We ran HSE06 at r²SCAN's lattice on the F-H pair (Fᵢ–Hᵢ) in monoclinic ZrO₂ in P2₁/c, No. 14 (charge +1, C1 symmetry, local vibrational mode: the 2nd highest of 2, a bend or wag of H across its bond to O) and found that its harmonic wavenumber is 925 cm-1. We ran PBEsol on rescaled r²SCAN geometries on a free-standing (110) nanofilm (thickness 0.57 nm) of CuAl₂ in I4/mcm, No. 140 (ordered oxygen adsorption at 4.9 atoms/nm² on the upper face of a slab of 5 atomic planes, each side ending in Al initially 1.35 Å from the Al plane beneath, conduction along [001] at 300 K) (remark: not checked against measurements) and found that its ballistic conductance per width is 3.21 G₀/nm, its ballistic conductance per cross-sectional area is 0.439 ×10¹⁵ S/m², its ratio to the bulk's ballistic conductance per area is 0.384, its ratio to the bulk's conductivity (at the same constant relaxation time) is 0.244 and its ratio to the clean film's ballistic conductance (along the same crystal direction) is 0.467. When interstitial H near the interface of SiO2 on Si0.5Ge0.5(001) strained to Si (5.6 Å into the amorphous SiO2 from interface 1, bonded to 1 O at charge +1, bonded to 1 Si at charge -1) is calculated with HSE06 hybrid DFT (remark: one site in one model; its depth differs with its charge; this method missed its lab check), the transition level above valence band of Si0.5Ge0.5 (+1/-1) is 0.45 eV, the transition level below conduction band of Si0.5Ge0.5 (+1/-1) is 0.29 eV, the transition level above valence band of amorphous SiO2 (+1/-1) is 4.78 eV and the transition level below conduction band of amorphous SiO2 (+1/-1) is 2.70 eV. When the Mg-Mg pair (Mg_Si–Mg_Si) in α-quartz SiO₂ in P3₂21, No. 154 (charge state -2) is calculated with r2SCAN meta-GGA (remark: such values missed their lab check), the initial-state Si 2p binding-energy shift from the perfect crystal (one atom 3.9 Å from the defect's centre) is -2.32 eV and the initial-state Si 2p binding-energy shift from the perfect crystal (one atom 4.7 Å from the defect's centre) is -2.24 eV. We ran RPBE + transition-state theory with a kT/h prefactor on a Si dangling bond (backed by two Si and one O) near the interface of HfO2/SiO2 on Si(001) (0.6 Å into the Si from interface 1, the upper (001) face of Si against SiO2, total charge 0, reaction: Si-H → H in one of that atom's back bonds) (remark: one path at one site in one model; the same calculation in HSE06 missed its lab check) and found that its log10 of the zero-point-corrected forward rate per second (at 125 °C) is -12.0 and its log10 of the zero-point-corrected forward rate per second (at 400 °C) is -1.6. When the reaction HCOOH* → HCO* + OH* on Ir(111) is calculated with harmonic transition-state theory on RPBE//rev-vdW-DF2, the log10 of the forward rate constant in s⁻¹ (200 °C) is 4.8, the log10 of the forward rate constant in s⁻¹ (300 °C) is 6.0, the log10 of the forward rate constant in s⁻¹ (400 °C) is 6.9, the log10 of the backward rate constant in s⁻¹ (300 °C, per site at unit coverages) is 9.8 and the log10 of the reaction probability per collision from the gas (300 °C) is -10.5. We ran ωB97M-V//ωB97X-D3(BJ) on the gas-phase dissociation GeF2(NH2)⁺ → GeF2⁺ + NH2 (remark: not checked against measurements) and found that its dissociation energy at 0 K is 4.33 eV. We ran scalar-relativistic Hartree-Fock on an isolated system of one neutral potassium atom and one neutral molybdenum atom (lowest electronic state found, head-on collision, vs. center-of-mass energy) (remark: not checked against measurements) and found that its distance of closest approach (at 1000 eV) is 0.566 Å and its distance of closest approach (at 3000 eV) is 0.3866 Å.